DFT results

Within r2SCAN+rVV10, the (201) surface plane of Th2In [I4/mcm] is found to have a surface energy of 1.41 J m-2. Within r²SCAN, the (311) surface plane of Pd3Bi2As [Cmc2_1] is found to have a surface energy of 0.67 J m-2.